## indium at the Σ9 (221)[1-10] symmetric tilt grain boundary in fcc copper, substituting for Cu 2.2 Å from the boundary plane, one solute atom per 0.77 nm²
r2SCAN results
remark: this method missed its lab check
segregation energy from a substitutional site in bulk Cu (negative if bound): -0.14 eV

## the gas-phase reaction Y(NiPr2)3 → Y(NiPr2)2 + NiPr2
a collision-limit estimate on r2SCAN-D4//PBE0-D3(BJ) results
remark: not checked against measurements
log10 of an upper bound on the high-pressure rate constant in s⁻¹ (200 °C): -17.1
log10 of an upper bound on the high-pressure rate constant in s⁻¹ (300 °C): -10.5
log10 of an upper bound on the high-pressure rate constant in s⁻¹ (400 °C): -5.8

## otherwise H-terminated Al0.25Ga0.75N(0001), reaction NH3(g) + CH3* → NH2* + CH4(g) (exchange with a surface group; the molecule's H atom bonds to the surface group's C atom, and the rest of the molecule stays on the surface) at a surface Ga atom, H on three top atoms in four, a neighbouring Ga bears H, 1.04 nm² cell
ωB97M-V//r2SCAN+rVV10 results
remark: not checked against measurements; one random arrangement of the alloy
activation barrier (from the adsorbed state): 1.74 eV
transition-state energy (relative to the separated reactants): -0.35 eV
reverse barrier (from the adsorbed products): 0.33 eV

## (Al, F) co-doped anatase TiO2 (1 Al_Ti + 1 F_O in 8 f.u.), lowest arrangement found, stress-free, space group Cm
HSE06 on r2SCAN+rVV10 geometries results
remark: not checked against measurements
calculated band gap: 3.7 eV

## diamond cubic silicon, Au_Si–F_i pair, charge +2, Cs but nearly C3v symmetry, atom: the defect's F, with 1 Si as neighbours
r2SCAN results
single-atom (Einstein) wavenumber (stiffest axis, with all other atoms held): 643 cm-1
single-atom (Einstein) wavenumber (middle axis, with all other atoms held): 117 cm-1
single-atom (Einstein) wavenumber (softest axis, with all other atoms held): 115 cm-1

## Heusler Pd2ZrAl, r2SCAN structure
LAK results
remark: the lattice has imaginary phonons at 295 K in one or more functionals
mean Fermi velocity: 4.61 ×10⁵ m/s

## Ge in place of one Si atom 4.9 Å below the Ni/Si-terminated NiSi(111) surface, axes b < a < c
r2SCAN+rVV10 on rescaled rev-vdW-DF2 geometries results
remark: the same calculation in rev-vdW-DF2 missed its lab check on pure metals
substitution energy (Ge taken from solid Ge, Si returned to solid Si): 0.47 eV

## an interstitial O2 molecule in amorphous In-Ga-Zn oxide (In:Ga:Zn = 10:1:1), at a site beside a void where it rests at charge 0 as a triplet O2 molecule, with O bonded to Zn at 2.32 Å, and O bonded to no metal
r2SCAN results
remark: a learned potential made the glass; not checked against measurements, and a related check on crystals missed; one site in one model; in a larger cell the conduction band may take its electrons
transition level below conduction band (0/-2): -0.01 eV
transition level below conduction band (-1/-2): -0.22 eV

## Ge replacing one Se atom in isolated 1L puckered GeSe
HSE06 results
remark: the same atoms are lower as another defect; not checked against measurements
formation energy when neutral (from diamond-structure Ge and solid Se): 2.23 eV
formation energy when neutral (Ge-rich): 1.87 eV
formation energy when neutral (Se-rich): 2.59 eV

## AlCl3 on unpassivated, bare Rh(111), coverage 1.01 per nm², reacted: split into AlCl2 (on Rh) and Cl (on Rh), 1 Al-Cl bond opened
r2SCAN+rVV10 results
remark: this method missed its lab check; counts from the monomer, though the vapour can be largely dimers; other products may be lower
reactive adsorption energy from the gas (negative if exothermic): -2.63 eV

## vacuum-separated ZrO2 (112) slab containing 8 cation planes and constructed from the tetragonal structure (space group P42/nmc), indexed on a 3.6 × 3.6 × 5.2 Å cell, with 5 H2O taken up on each face per 37 Å² cell
r2SCAN+rVV10 results
remark: not checked against measurements; it may have no barrier to the lower form; only metastable
mean bond length of O bound to 3 cations (at the surface): 2.09 Å
mean Bader charge of O bound to 3 cations (at the surface): -1.30 e
mean bond length of OH bound to 1 cation (at the surface): 2.16 Å
mean Bader charge of OH bound to 1 cation (at the surface): -0.70 e
mean bond length of OH bound to 2 cations (at the surface): 2.23 Å
mean Bader charge of OH bound to 2 cations (at the surface): -0.71 e

## amorphous HfO2 with 6.7 OH per nm², reaction O-H* + HfCl4 → O-HfCl3* + HCl at a full inhibitor layer of 3-hexyne (bound by hexyne + H* → C6H11*; 2.5 per nm²), less one molecule per cell,, 1.19 nm² cell, gas at 10 Pa
transition-state theory on rev-vdW-DF2//r2SCAN+rVV10 results
remark: not checked against measurements; one patch of a glass that a learned potential made; with estimated vibrations
Arrhenius activation energy of the reaction from the adsorbed state (250 °C): 0.35 eV
log10 of the rate constant of the reaction from the adsorbed state in s⁻¹ (250 °C): 9.7
log10 of the reverse rate constant in s⁻¹ (250 °C): 7.4
Arrhenius activation energy of desorption of the gaseous product (250 °C): 0.40 eV
log10 of the rate constant of desorption of the gaseous product in s⁻¹ (250 °C): 10.4
log10 of the reaction probability per collision (250 °C): 0.0

## Gd–Sc co-doped polar o-phase Hf0.5Zr0.5O2 (Pca2_1) with Gd on 6.25% and Sc on 6.25% of cation sites, compensated by vacancies on 3.12% of O sites, stress-free, one quasi-random Hf14Zr14Gd2Sc2O62 cell
HSE06 results
remark: not checked against measurements; the polar phase is strongly distorted
lattice constant a: 5.230 Å
lattice constant b: 5.078 Å
lattice constant c: 5.116 Å

## HZO in Pc, Ti_Hf center, polar orthorhombic phase, Hf and Zr in alternate (001) planes, charge -1, spin 1/2, about C1 symmetry, nucleus: Ti with 7 O at 2.03 to 2.42 Å, part of the defect and with the most spin
PBEsol on HSE06 geometries results
remark: not checked against measurements
quadrupole coupling eQVzz/h of ⁴⁷Ti: 51.7 MHz

## NiAl in Pm-3m, free-standing 0.41 nm thick (111) film, 5 atomic layers, both faces Al-terminated, 300 K, current along [10-1]
r2SCAN results
remark: not checked against measurements
ballistic conductance per width (Fermi level shifted by -0.2 eV): 6.23 G₀/nm
ballistic conductance per width (Fermi level shifted by -0.1 eV): 5.63 G₀/nm
ballistic conductance per width (Fermi level shifted by +0.1 eV): 4.12 G₀/nm
ballistic conductance per width (Fermi level shifted by +0.2 eV): 3.29 G₀/nm

## InGaZnO4 in the amorphous phase, O atom (bonded to 2 In, 1 Ga and 1 Zn; 2.82 Å from the defect) at an O vacancy holding two H (charge 0; as two H on metals; the missing O was bonded to 2 In and 1 Zn; nearest metals In at 2.0 Å, In at 2.4 Å, Zn at 3.2 Å, Ga at 3.3 Å and Ga at 3.6 Å)
r2SCAN results
remark: not checked against measurements; a learned potential made the glass; with the core hole its sign may differ
initial-state O 1s binding-energy shift (relative to its element's mean in the defect-free film): -0.08 eV
initial-state O 1s binding-energy shift (relative to the same atom without the defect): -0.05 eV